BaPd₂P₄ [#139], r²SCAN geometry
functional: r2SCAN with spin–orbit coupling + Boltzmann transport with a constant relaxation time
remark: the same calculation in r2SCAN missed its lab check on Hall coefficients for a constant mean free path
low-field Hall coefficient R_0 for H ∥ a at T = 295 K: 3.54 ×10⁻¹⁰ m³/C
R_H (ordinary, B → 0, B ∥ c, T = 295 K, negative if electron-like): 14.4 ×10⁻¹⁰ m³/C
orientation-averaged normal Hall coefficient at 295 K (low field, negative for n-type conduction): 7.14 ×10⁻¹⁰ m³/C

L12 Zr₃In, r²SCAN geometry
functional: r2SCAN with spin–orbit coupling + Boltzmann transport with a constant relaxation time
remark: the same calculation in r2SCAN missed its lab check on Hall coefficients for a constant mean free path
ordinary Hall coefficient R_0 in the weak-field limit at 295 K (negative for electron-like carriers): 2.91 ×10⁻¹⁰ m³/C

Y₂AlGe₃ [#62], at the r2SCAN equilibrium geometry, lattice constants ordered b < a < c
functional: PBEsol + Boltzmann transport with a constant mean free path
remark: the same calculation in r2SCAN missed its lab check; a component's sign depends on the scattering that is assumed; so anisotropic that a polycrystal's value can lie far from the mean
low-field Hall coefficient R_0 for H ∥ a at T = 295 K: -5.93 ×10⁻¹⁰ m³/C
ordinary Hall coefficient R_0 at 295 K in a weak field parallel to b (negative for electron-like carriers): 1.57 ×10⁻¹⁰ m³/C
R_H (ordinary, B → 0, B ∥ c, T = 295 K, negative if electron-like): 4.87 ×10⁻¹⁰ m³/C
orientation-averaged normal Hall coefficient at 295 K (low field, negative for n-type conduction): 0.170 ×10⁻¹⁰ m³/C

YZn₅ [#191], r²SCAN geometry
functional: LAK + Boltzmann transport with a constant mean free path
remark: the same calculation in r2SCAN missed its lab check
low-field Hall coefficient R_0 for H ∥ a at T = 295 K: 2.01 ×10⁻¹⁰ m³/C
R_H (ordinary, B → 0, B ∥ c, T = 295 K, negative if electron-like): 2.04 ×10⁻¹⁰ m³/C
orientation-averaged normal Hall coefficient at 295 K (low field, negative for n-type conduction): 2.02 ×10⁻¹⁰ m³/C

Sr₂Pd [#62], at the r2SCAN equilibrium geometry, lattice constants ordered b < a < c
functional: r2SCAN with spin–orbit coupling + Boltzmann transport with a constant relaxation time
remark: the same calculation in r2SCAN missed its lab check on Hall coefficients for a constant mean free path
low-field Hall coefficient R_0 for H ∥ a at T = 295 K: -4.70 ×10⁻¹⁰ m³/C
ordinary Hall coefficient R_0 at 295 K in a weak field parallel to b (negative for electron-like carriers): -5.05 ×10⁻¹⁰ m³/C
R_H (ordinary, B → 0, B ∥ c, T = 295 K, negative if electron-like): -14.1 ×10⁻¹⁰ m³/C
orientation-averaged normal Hall coefficient at 295 K (low field, negative for n-type conduction): -7.95 ×10⁻¹⁰ m³/C

tetragonal dimolybdenum boride [#140], r²SCAN geometry
functional: LAK + Boltzmann transport with a constant mean free path
remark: the same calculation in r2SCAN missed its lab check; the lattice has imaginary phonons at 295 K in one or more functionals
low-field Hall coefficient R_0 for H ∥ a at T = 295 K: -2.26 ×10⁻¹⁰ m³/C
R_H (ordinary, B → 0, B ∥ c, T = 295 K, negative if electron-like): -0.801 ×10⁻¹⁰ m³/C
orientation-averaged normal Hall coefficient at 295 K (low field, negative for n-type conduction): -1.77 ×10⁻¹⁰ m³/C

CaCu₂Sn₂ [#12], crystal structure from r²SCAN, cell edges b, c, a in order of increasing length
functional: HSE06 + Boltzmann transport with a constant mean free path
remark: the same calculation in r2SCAN missed its lab check
orientation-averaged normal Hall coefficient at 295 K (low field, negative for n-type conduction): 2.35 ×10⁻¹⁰ m³/C

ZrPdSb [#62], at the r2SCAN equilibrium geometry, lattice constants ordered b < a < c
functional: PBEsol + Boltzmann transport with a constant relaxation time
remark: the same calculation in r2SCAN missed its lab check on Hall coefficients for a constant mean free path
low-field Hall coefficient R_0 for H ∥ a at T = 295 K: 11.5 ×10⁻¹⁰ m³/C
ordinary Hall coefficient R_0 at 295 K in a weak field parallel to b (negative for electron-like carriers): 1.63 ×10⁻¹⁰ m³/C
R_H (ordinary, B → 0, B ∥ c, T = 295 K, negative if electron-like): 6.20 ×10⁻¹⁰ m³/C
orientation-averaged normal Hall coefficient at 295 K (low field, negative for n-type conduction): 6.44 ×10⁻¹⁰ m³/C

Chevrel-phase SnMo₆S₈, r²SCAN geometry
functional: HSE06 + Boltzmann transport with a constant mean free path
remark: the same calculation in r2SCAN missed its lab check; the mean Hall coefficient's sign depends on the scattering that is assumed
low-field Hall coefficient R_0 for H ∥ a at T = 295 K: 5.08 ×10⁻¹⁰ m³/C
R_H (ordinary, B → 0, B ∥ c, T = 295 K, negative if electron-like): 5.56 ×10⁻¹⁰ m³/C
orientation-averaged normal Hall coefficient at 295 K (low field, negative for n-type conduction): 5.24 ×10⁻¹⁰ m³/C

PtTl2 [I4/mcm], r2SCAN structure
functional: r2SCAN with spin–orbit coupling + Boltzmann transport with a constant mean free path
remark: the same calculation in r2SCAN missed its lab check; a component's sign depends on the scattering that is assumed
low-field Hall coefficient R_0 for H ∥ a at T = 295 K: -1.89 ×10⁻¹⁰ m³/C
R_H (ordinary, B → 0, B ∥ c, T = 295 K, negative if electron-like): -4.94 ×10⁻¹⁰ m³/C
orientation-averaged normal Hall coefficient at 295 K (low field, negative for n-type conduction): -2.91 ×10⁻¹⁰ m³/C

rock salt lanthanum monotelluride [#225]
functional: RPBE + Boltzmann transport with electron-phonon scattering
remark: the same calculation in r2SCAN missed its lab check on Hall coefficients for a constant mean free path; without dispersion, so weakly bound layers or chains may lie too far apart
ordinary Hall coefficient R_0 in the weak-field limit at 295 K (negative for electron-like carriers): -4.05 ×10⁻¹⁰ m³/C
phonon-limited Hall mobility μ_H at 295 K: 12 cm² V⁻¹ s⁻¹

purple plague (AuAl₂), r²SCAN geometry
functional: HSE06 + Boltzmann transport with a constant mean free path
remark: the same calculation in r2SCAN missed its lab check
ordinary Hall coefficient R_0 in the weak-field limit at 295 K (negative for electron-like carriers): 1.94 ×10⁻¹⁰ m³/C

Rh₃Te₈ [#148], r²SCAN geometry
functional: r2SCAN with spin–orbit coupling + Boltzmann transport with a constant mean free path
remark: the same calculation in r2SCAN missed its lab check; without dispersion, so weakly bound layers or chains may lie too far apart; so anisotropic that a polycrystal's value can lie far from the mean
low-field Hall coefficient R_0 for H ∥ a at T = 295 K: -18.3 ×10⁻¹⁰ m³/C
R_H (ordinary, B → 0, B ∥ c, T = 295 K, negative if electron-like): -15.7 ×10⁻¹⁰ m³/C
orientation-averaged normal Hall coefficient at 295 K (low field, negative for n-type conduction): -17.5 ×10⁻¹⁰ m³/C

C14 Laves phase KAu2 [P63/mmc], r2SCAN structure
functional: LAK + Boltzmann transport with a constant mean free path
remark: the same calculation in r2SCAN missed its lab check
low-field Hall coefficient R_0 for H ∥ a at T = 295 K: -0.756 ×10⁻¹⁰ m³/C
R_H (ordinary, B → 0, B ∥ c, T = 295 K, negative if electron-like): -5.12 ×10⁻¹⁰ m³/C
orientation-averaged normal Hall coefficient at 295 K (low field, negative for n-type conduction): -2.21 ×10⁻¹⁰ m³/C

YAu [#63], r2SCAN-optimized geometry with lattice parameters a < c < b
functional: LAK + Boltzmann transport with a constant mean free path
remark: the same calculation in r2SCAN missed its lab check; the mean Hall coefficient's sign depends on the scattering that is assumed
low-field Hall coefficient R_0 for H ∥ a at T = 295 K: -1.47 ×10⁻¹⁰ m³/C
ordinary Hall coefficient R_0 at 295 K in a weak field parallel to b (negative for electron-like carriers): 0.335 ×10⁻¹⁰ m³/C
R_H (ordinary, B → 0, B ∥ c, T = 295 K, negative if electron-like): 1.81 ×10⁻¹⁰ m³/C
orientation-averaged normal Hall coefficient at 295 K (low field, negative for n-type conduction): 0.227 ×10⁻¹⁰ m³/C

barium monosilicide (BaSi) [#63], relaxed using the r2SCAN functional, c the shortest axis and b the longest
functional: PBEsol + Boltzmann transport with a constant mean free path
remark: the same calculation in r2SCAN missed its lab check; the mean Hall coefficient's sign depends on the scattering that is assumed; so anisotropic that a polycrystal's value can lie far from the mean
low-field Hall coefficient R_0 for H ∥ a at T = 295 K: -27.0 ×10⁻¹⁰ m³/C
ordinary Hall coefficient R_0 at 295 K in a weak field parallel to b (negative for electron-like carriers): 21.1 ×10⁻¹⁰ m³/C
R_H (ordinary, B → 0, B ∥ c, T = 295 K, negative if electron-like): -34.5 ×10⁻¹⁰ m³/C
orientation-averaged normal Hall coefficient at 295 K (low field, negative for n-type conduction): -13.5 ×10⁻¹⁰ m³/C